At the HSE06 on r2SCAN geometries level, a metal with a share of the trapped electrons at interstitial H (charge -1; with two electrons trapped on metals) in amorphous InGaZnO4 with a low mass density of 5.24 g cm⁻³ (remark: such values missed their lab check, which had only other elements; a learned potential made the glass; some sites may ionize in a larger cell; some sites aren't minima in HSE06; most sites include a lasting rearrangement of the glass; most sites are probably less stable than at charge +1) shows a mean magnitude of the ¹¹⁵In quadrupolar coupling constant C_Q over 35 sites where that atom is In of 324 MHz, a smallest absolute ¹¹⁵In quadrupole coupling constant C_Q among 35 sites where the atom is In of 110 MHz, a max abs(C_Q) for ¹¹⁵In over 35 sites where that atom is In of 497 MHz, a SD (1σ) of abs(C_Q) for ¹¹⁵In over 35 In sites of 94 MHz, a site-averaged magnitude of C_Q for ¹¹⁵In coordinated to 3 O (20 sites) of 341 MHz and a site-averaged magnitude of C_Q for ¹¹⁵In coordinated to 4 O (13 sites) of 298 MHz. According to RPBE + harmonic transition-state theory on rescaled r2SCAN geometries and vibrations, diffusion of interstitial fluorine in Ag (#225) (exposed to F2 at 1 bar, extrapolated from infinite dilution, ignoring compound formation) (remark: not checked against measurements; beyond the dilute limit, so only a formal value) has a log10 P (permeability in atoms/m/s, T = 100 °C) of 26.4, a log10 P (permeability in atoms/m/s, T = 400 °C) of 22.8 and a log10 P (permeability in atoms/m/s, T = 800 °C) of 21.2. According to transition-state theory on r2SCAN+rVV10, the reaction C2H5O* + H2 → EtOH + H* at a full inhibitor layer of ethanol (bound by EtOH + OH* → C2H5O* + H2O; 3.4 per nm²) on a-SiO2 with a surface OH coverage of 4.1 per nm² (10 Pa gas pressure, 1.45 nm² cell) (remark: this method missed its lab check on layers' densities and losses; one patch of a glass that a learned potential made; the saddle covers only part of the step; the slab has a lower form) has an Arrhenius activation energy of the reaction from the adsorbed state at 250 °C of 2.24 eV, a log10 of the first-order pre-exponential factor for reaction of the adsorbed species in s⁻¹ at 250 °C of 10.1, a log10 of the first-order rate constant for reaction of the adsorbed species, in s⁻¹, at 250 °C of -11.4, a log10 of the reverse rate constant in s⁻¹ at 250 °C of 0.6 and a decadic logarithm of the reaction probability per incident molecule at 250 °C of -23.6. According to optB88-vdW on rev-vdW-DF2 geometries, an ordered monolayer of the phosphonic acid C6H7O3P (R-PO(OH)2 → RPO3* + H2, R = phenyl) on (0001) face of bare cobalt (packing density 3.17 molecules/nm², 1 per supercell) (remark: this kind of calculation missed its lab check; such changes were mostly too negative; noisy by about 0.05 eV) has a work-function modification Δϕ due to the coating of -1.60 eV. At the r2SCAN+rVV10 level, the band of the umbrella of CH3 bonded to C (3 modes per cell) at the reacting site after the step AsH2C(CH3)3(g) → AsHC(CH3)3* + H* (at two bonded surface atoms (bare Al and bare As)) on clean AlAs(110) (lateral cell size 1.4 nm²) (remark: the product may have lower forms) shows an intensity-weighted mean harmonic frequency of 1379 cm-1 and a harmonic wavenumber after deuteration (H → D) of 1046 cm-1. According to r2SCAN ΔSCF on r2SCAN+rVV10 geometries, a surface O atom (bonded to 2 Hf, and to Hf of the adsorbate; 0.7 Å below the adsorbate-free surface's top heavy atom) beside the adsorbed product of the step O-H* + O-Hf(NEtMe)3* → (O)2Hf(NEtMe)2* + HNEtMe (earlier: Hf(NEtMe)4 binds at O-H and loses NEtMe as HNEtMe) on hydroxylated monoclinic HfO2(-111), with 2.3 terminal OH and 2.3 bridging OH per nm² (coverage 0.76 per nm²) (remark: its lab check passed, but had no case like this; the product may have lower forms) has an O 1s binding energy (referenced to the vacuum level of the adsorbate-free surface, calibrated to one measured line) of 535.10 eV, an O 1s core-level shift with respect to the substrate line of -0.11 eV, an initial-state part of BE(O 1s) − BE(substrate O 1s) of -0.19 eV and an O 1s final-state shift vs. the substrate line of 0.08 eV. At the DFT-PBEsol level, perovskite SrTiO3 with 2 La for Sr and 2 Ga for Ti in 8 formula units (one quasi-random cell, stress-free, space group Cm, pseudocubic axes a ≤ b ≤ c, single domain at 0 K and fixed strain) (remark: the same calculation in r2SCAN+rVV10 missed its lab check; a very soft mode makes the permittivity uncertain along one axis; functionals disagree over twofold along one direction; functionals disagree on whether it's polar; the cell is polar, so this may be a frozen ferroelectric's response; omits the quantum motion that keeps real SrTiO3 non-polar) shows a mean static relative permittivity of 286, a static dielectric tensor component εaa of 392, a static εr along b of 233 and a static relative permittivity along the c axis of 233. According to LAK on r2SCAN geometries, an H atom (neighbours Zn at 1.63 Å (which has 3 O), Zn at 1.75 Å (3 O); nearest O at 2.43 and 2.50 Å) at interstitial H (charge -1; as H on metal; nearest metals Zn at 1.6 Å, Zn at 1.7 Å, In at 2.6 Å, In at 2.7 Å and In at 3.5 Å) in non-crystalline In–Ga–Zn oxide with [In]:[Ga]:[Zn] = 3:1:1 (remark: such values missed their lab check, which had only other elements; a learned potential made the glass; usually not the lowest form at this charge; includes a lasting rearrangement of the glass) has a ²H quadrupole coupling C_Q (eQV_zz/h) of 0.049 MHz and a η (EFG) of 0.83. According to hybrid DFT (HSE06), CH3_S defect in free-standing single-layer 2H-WS2 has a q_max (stable charge states) of 1 e and a lowest stable charge state of -1 e. According to scalar-relativistic r2SCAN, an isolated neutral Si–Ca atom pair (lowest-energy spin-unrestricted solution found) has a net number of unpaired electrons at 1 Å of 0.00, a net number of unpaired electrons at 1.1 Å of 0.00, a net number of unpaired electrons at 1.2 Å of 0.00, a net number of unpaired electrons at 1.3 Å of 0.00, a net number of unpaired electrons at 1.4 Å of 0.00 and a net number of unpaired electrons at 1.5 Å of 0.00. At the B2GP-PLYP-D3(BJ)//ωB97X-D3(BJ) level, gaseous CdI2 (name: cadmium diiodide) shows an IP_vert of 9.51 eV. At the rev-vdW-DF2 level, the reaction CH2CHC(O)CHCHCCH* + O* → CHCHC(O)CHCHCCH* + OH* on the Mo(110) surface (remark: this method missed its lab check) shows an activation barrier with respect to the separately adsorbed reactants of 1.45 eV.